With HSE06, we obtain for Li2TlSb in Fm-3m a computed E_g of 0.51 eV. With HSE06, we obtain for RbNaSeO3 in P63mc a computed E_g of 6.01 eV. Calculations on monoclinic As₂BaO₈Ti in No. 12 with r²SCAN yield a computed E_g of 3.04 eV. With HSE06, we obtain for tetragonal F₄FeI₂Tl₃ in No. 123 a computed E_g of 1.61 eV.